Relaxed structures from a DFT study of Ta(NtBu)(NEt2)3 adsorbed on a free monolayer of WSe2

They can include metastable forms and reference structures, such as a clean host or a free molecule. Learned potentials proposed many of the starting structures, and made any amorphous part.

A slab (C16H39N4Se32TaW16), relaxed in r2SCAN+rVV10 with the first atom held:
108
Lattice="13.1999 0 0 -6.5999 11.4314 0 0 0 27" pbc="T T F"
Se 1.65 0.953 5
Se 4.948 0.951 5.006
Se 8.245 0.951 5.001
Se 11.549 0.952 4.997
Se 0.001 3.809 4.999
Se 3.298 3.808 5.004
Se 6.596 3.809 5.001
Se 9.896 3.811 4.996
Se -1.651 6.67 5.002
Se 1.647 6.668 5.004
Se 4.948 6.667 5.003
Se 8.248 6.671 5.002
Se -3.299 9.525 5.004
Se -0.002 9.524 5.006
Se 3.296 9.524 5
Se 6.598 9.523 5
W -0.001 1.904 6.665
W 3.297 1.904 6.669
W 6.599 1.905 6.669
W 9.898 1.903 6.66
W -1.65 4.762 6.66
W 1.649 4.761 6.667
W 4.948 4.761 6.667
W 8.245 4.765 6.662
W -3.302 7.619 6.669
W -0.003 7.619 6.671
W 3.298 7.62 6.667
W 6.598 7.619 6.669
W -4.953 10.479 6.663
W -1.65 10.478 6.671
W 1.649 10.479 6.667
W 4.946 10.479 6.661
Se 1.646 0.95 8.333
Se 4.949 0.953 8.335
Se 8.251 0.954 8.333
Se 11.547 0.952 8.328
Se -0.002 3.809 8.329
Se 3.298 3.81 8.334
Se 6.599 3.812 8.333
Se 9.896 3.81 8.312
Se -1.654 6.659 8.334
Se 1.65 6.666 8.333
Se 4.946 6.666 8.332
Se 8.25 6.666 8.338
Se -3.306 9.527 8.329
Se 0.003 9.527 8.335
Se 3.3 9.526 8.332
Se 6.594 9.529 8.323
H 6.635 7.645 10.747
H -1.323 8.334 10.682
H 8.691 4.187 10.834
H -5.042 9.701 10.937
H -1.75 4.388 10.979
H 10.582 2.853 11.1
H -1.381 10.755 11.225
H 0.653 7.558 11.322
H -2.897 8.841 11.261
H 5.325 8.618 11.448
H -0.027 5.936 11.482
C -1.983 3.554 11.646
C -1.865 8.684 11.574
C 6.164 7.955 11.682
H 6.862 10.628 11.711
H 6.868 2.791 11.78
H 7.555 5.155 11.757
H -1.054 3.037 11.894
C 8.32 4.383 11.852
C -5.51 9.937 11.895
C 0.404 6.772 12.039
C -1.263 10.013 12.019
H 5.775 7.063 12.178
H -0.195 9.933 12.235
H 8.422 2.281 12.431
C 7.705 3.105 12.408
H 1.339 6.438 12.496
H -4.769 10.438 12.522
N -1.881 7.644 12.593
C 7.196 8.653 12.576
N 9.386 4.938 12.676
N 8.306 7.77 12.779
C 10.53 4.06 12.908
H -1.766 10.386 12.914
C -0.565 7.274 13.105
Ta -3.524 6.781 13.346
H 7.335 3.263 13.424
H 10.239 3.207 13.538
H -1.932 4.617 13.507
H -0.109 8.125 13.634
H 5.676 9.643 13.785
H -0.698 6.5 13.87
C 6.551 9.002 13.924
H 6.239 8.089 14.435
H -3.501 9.392 14.64
H 7.266 9.525 14.562
N -3.425 6.735 15.358
H -1.941 9.046 15.396
H 9.933 4.653 15.451
C -3.009 9.164 15.591
H 7.505 5.188 15.673
C 9.605 5.481 16.085
C -3.587 7.905 16.214
H -3.152 10.019 16.254
C 8.173 5.208 16.538
H -4.646 8.077 16.457
H 8.107 4.245 17.049
H -2.928 5.484 16.961
H 7.816 5.976 17.225
H -3.078 7.71 17.17

A slab (C16H39N4Se32TaW16), relaxed in r2SCAN+rVV10 with the first atom held:
108
Lattice="13.1999 0 0 -6.5999 11.4314 0 0 0 27" pbc="T T F"
Se 1.65 0.953 5
Se 4.954 0.954 5.003
Se 8.25 0.954 5.006
Se 11.551 0.954 5.003
Se 0.001 3.812 4.998
Se 3.304 3.815 4.997
Se 6.605 3.812 5.003
Se 9.9 3.815 5.001
Se -1.648 6.674 5.001
Se 1.653 6.675 5.002
Se 4.952 6.674 5.002
Se 8.251 6.672 5.004
Se -3.297 9.53 5.005
Se 0.001 9.53 5.007
Se 3.301 9.53 5.008
Se 6.6 9.53 5.005
W 0.001 1.908 6.666
W 3.3 1.907 6.66
W 6.601 1.909 6.671
W 9.903 1.909 6.666
W -1.646 4.768 6.663
W 1.65 4.768 6.661
W 4.956 4.768 6.663
W 8.25 4.767 6.67
W -3.298 7.624 6.668
W 0.002 7.623 6.668
W 3.302 7.623 6.67
W 6.601 7.625 6.668
W -4.949 10.482 6.668
W -1.649 10.483 6.673
W 1.651 10.481 6.673
W 4.952 10.483 6.671
Se 1.652 0.956 8.331
Se 4.946 0.962 8.335
Se 8.255 0.959 8.332
Se 11.551 0.959 8.335
Se 0.003 3.814 8.33
Se 3.303 3.815 8.313
Se 6.599 3.814 8.339
Se 9.907 3.816 8.325
Se -1.649 6.67 8.333
Se 1.652 6.668 8.335
Se 4.953 6.669 8.334
Se 8.251 6.675 8.334
Se -3.301 9.528 8.333
Se 0 9.524 8.336
Se 3.302 9.528 8.337
Se 6.602 9.53 8.335
H 8.276 4.732 10.748
H -0.355 11.288 10.67
H 4.234 4.685 10.806
H 9.29 2.383 10.943
H 2.983 2.221 10.986
H 2.114 3.755 11.101
H 7.478 0.937 11.287
H -2.047 9.979 11.276
H 1.73 10.081 11.26
H -3.089 11.397 11.4
H 9.766 5.374 11.469
C 6.802 0.134 11.579
C 2.394 2.855 11.652
H 10.731 3.036 11.741
C 8.769 4.981 11.69
H 5.652 5.175 11.717
H 3.974 6.975 11.728
C 4.597 4.913 11.819
H 1.475 2.326 11.914
C 9.715 2.666 11.909
C 1.014 10.36 12.039
C -2.612 10.6 11.975
H 8.186 5.763 12.182
H 0.387 9.487 12.233
H 2.743 5.91 12.397
C 3.817 6.102 12.367
H -3.393 9.973 12.412
H 9.767 1.771 12.534
N 5.894 0.683 12.577
C 8.843 3.735 12.581
N 4.532 3.723 12.656
N 7.518 3.218 12.764
C 3.193 3.195 12.904
H 1.572 10.592 12.949
C -1.713 11.176 13.064
Ta 5.972 2.537 13.329
H 4.148 6.351 13.378
H 3.296 2.283 13.513
H 2.617 3.891 13.531
H -1.232 10.349 13.608
H 4.27 0.258 13.811
H 10.445 4.547 13.817
C 9.449 4.112 13.939
H 8.808 4.838 14.444
H 8.189 1.178 14.636
H 9.531 3.228 14.575
N 5.87 2.484 15.343
H 7.075 0.014 15.361
H 4.025 3.464 15.431
C 7.726 0.864 15.576
H 5.775 5.236 15.599
C 4.906 3.313 16.061
H 8.523 0.533 16.246
C 6.942 2.002 16.205
H 7.636 2.813 16.469
C 5.445 4.679 16.479
H 4.561 2.767 16.952
H 4.671 5.26 16.986
H 6.499 1.654 17.151
H 6.292 4.586 17.16

A slab (C16H39N4Se32TaW16), relaxed in r2SCAN+rVV10 with the first atom held:
108
Lattice="13.1999 0 0 -6.5999 11.4314 0 0 0 27" pbc="T T F"
Se 1.65 0.953 5
Se 8.248 0.949 5
Se 4.948 0.951 5.001
Se 11.548 0.951 4.999
Se 0.002 3.808 4.996
Se 3.3 3.808 5
Se 6.598 3.807 4.997
Se 9.898 3.808 4.995
Se -1.651 6.668 4.997
Se 1.647 6.667 4.998
Se 4.949 6.667 4.998
Se 8.248 6.668 4.996
Se -3.301 9.524 4.998
Se -0.002 9.524 5.002
Se 3.296 9.525 4.998
Se 6.598 9.524 4.997
W -0.001 1.904 6.663
W 3.3 1.904 6.667
W 6.599 1.902 6.664
W 9.898 1.904 6.662
W -1.649 4.761 6.657
W 1.651 4.762 6.663
W 4.95 4.76 6.663
W 8.248 4.763 6.659
W -3.303 7.618 6.662
W -0.002 7.618 6.665
W 3.296 7.62 6.661
W 6.6 7.62 6.664
W -4.953 10.478 6.66
W -1.651 10.477 6.664
W 1.648 10.476 6.666
W 4.948 10.475 6.662
Se 11.548 0.948 8.325
Se 1.648 0.95 8.329
Se 4.949 0.95 8.332
Se 8.249 0.951 8.33
Se 0.002 3.81 8.325
Se 3.301 3.811 8.332
Se 6.603 3.808 8.327
Se 9.898 3.815 8.319
Se -1.653 6.661 8.326
Se 1.649 6.666 8.331
Se 4.945 6.668 8.321
Se 8.249 6.664 8.331
Se -3.305 9.526 8.321
Se -0.004 9.523 8.332
Se 3.299 9.523 8.33
Se 6.599 9.527 8.328
H -2.574 7.97 10.736
H 8.977 2.804 10.827
H 6.523 7.601 10.762
H 5.778 5.145 10.862
H 11.206 2.337 10.986
H -1.67 4.073 10.95
H -4.245 7.881 11.263
H -0.457 7.783 11.368
H -3.462 10.195 11.41
H -0.561 6.025 11.496
H 5 8.1 11.521
C -1.614 3.176 11.571
H 4.252 5.668 11.602
C -3.228 8.06 11.617
C 6.024 7.769 11.719
C 8.579 2.889 11.85
H -0.564 2.974 11.798
H 7.594 3.349 11.759
C 5.284 5.37 11.809
H 7.747 0.902 11.851
C -0.448 6.947 12.072
H 6.556 8.566 12.244
C -3.122 9.48 12.164
H 9.401 0.958 12.45
C 8.449 1.493 12.445
H 5.27 4.458 12.412
H -2.096 9.747 12.427
C 6.043 6.479 12.549
N 9.401 3.797 12.639
H 0.531 6.934 12.556
N -2.912 7.013 12.58
N 7.404 6.069 12.737
C 10.784 3.374 12.849
C -1.554 7.077 13.116
H -3.744 9.599 13.054
Ta 9.034 5.627 13.305
H 8.078 1.541 13.471
H 10.816 2.458 13.456
H -1.916 4.139 13.464
H -1.41 8.012 13.678
H 4.326 7.01 13.78
H -1.44 6.28 13.861
C 5.375 6.729 13.907
H 5.886 7.533 14.441
H 5.424 5.825 14.518
H 8.18 8.074 14.618
N 9.125 5.588 15.319
H 9.966 3.677 15.401
H -3.454 8.265 15.412
H 7.492 3.371 15.543
C -4.502 8.011 15.58
C 9.362 4.336 16.031
C 8.566 6.623 16.181
H -4.942 8.759 16.243
C 8.089 3.595 16.431
H 7.506 6.428 16.404
H 8.33 2.654 16.932
H 9.962 4.545 16.93
H 7.476 4.187 17.112
H 9.094 6.598 17.146

A slab (C16H39N4Se32TaW16), relaxed in r2SCAN+rVV10 with the first atom held:
108
Lattice="13.1999 0 0 -6.5999 11.4314 0 0 0 27" pbc="T T F"
Se 1.65 0.953 5
Se 4.949 0.953 4.999
Se 8.251 0.956 4.997
Se 11.55 0.955 5
Se 0 3.811 4.996
Se 3.302 3.809 4.997
Se 6.598 3.81 4.996
Se 9.901 3.812 4.996
Se -1.648 6.67 4.996
Se 1.65 6.671 4.995
Se 4.951 6.67 4.997
Se 8.25 6.671 4.995
Se -3.301 9.529 4.997
Se 0 9.528 4.997
Se 3.302 9.53 4.997
Se 6.599 9.529 5
W 0.001 1.907 6.663
W 3.3 1.906 6.665
W 6.6 1.905 6.662
W 9.9 1.908 6.664
W -1.65 4.767 6.661
W 1.653 4.765 6.658
W 4.95 4.764 6.661
W 8.249 4.764 6.657
W -3.297 7.623 6.659
W 0 7.621 6.662
W 3.299 7.624 6.66
W 6.601 7.623 6.662
W -4.951 10.48 6.665
W -1.651 10.48 6.662
W 1.653 10.482 6.659
W 4.95 10.482 6.665
Se 1.65 0.954 8.331
Se 4.951 0.952 8.331
Se 8.25 0.954 8.33
Se 11.55 0.957 8.332
Se 0.004 3.815 8.321
Se 3.3 3.813 8.327
Se 6.6 3.81 8.325
Se 9.897 3.816 8.324
Se -1.651 6.671 8.331
Se 1.652 6.668 8.326
Se 4.947 6.671 8.323
Se 8.256 6.668 8.32
Se -3.301 9.525 8.328
Se 0.004 9.531 8.319
Se 3.298 9.528 8.328
Se 6.599 9.527 8.33
H -1.742 4.001 10.722
H 0.054 7.722 10.745
H 7.875 8.067 10.813
H -1.673 9.626 10.881
H 7.55 5.234 10.984
H 6.282 6.463 11.026
H 10.175 2.276 11.343
H -0.914 5.434 11.305
H 8.744 3.305 11.437
H 0.588 3.504 11.43
H 1.261 8.771 11.513
C -1.328 4.476 11.625
C 6.784 5.692 11.614
H -0.444 10.655 11.642
C 0.456 8.055 11.704
H -4.097 8.948 11.706
C 8.184 8.372 11.824
C -1.227 9.915 11.835
H 6.97 10.152 11.822
H 6.04 4.932 11.866
C 9.447 2.714 12.029
C -0.21 3.593 12.172
H 0.876 7.184 12.215
H -0.556 2.582 12.399
C 7.095 9.252 12.428
H -2.003 10.38 12.448
H 8.9 1.893 12.498
C -0.661 8.68 12.547
H 6.128 8.745 12.462
N -2.396 4.762 12.576
N 8.515 7.202 12.627
N -1.71 7.717 12.715
C 7.413 6.274 12.871
C 10.123 3.576 13.092
H 0.215 4.021 13.082
Ta -2.933 6.555 13.29
H 7.36 9.553 13.444
H 7.795 5.448 13.491
H 6.639 6.756 13.485
H 10.825 2.954 13.667
H 9.372 3.903 13.822
H 0.677 9.851 13.807
C -0.106 9.095 13.916
H 0.317 8.23 14.431
H -0.907 9.505 14.535
H -0.414 5.954 14.62
N -3.022 6.516 15.305
H -1.128 4.523 15.371
H 8.128 6.924 15.385
H -3.909 9.132 15.432
C -0.765 5.533 15.567
C 9.018 7.067 16.003
H 0.091 5.472 16.241
C -1.859 6.394 16.175
C -4.059 8.55 16.345
H -1.44 7.381 16.421
H -4.966 8.909 16.839
H 8.852 6.49 16.926
H -3.218 8.742 17.012
H -2.18 5.948 17.128
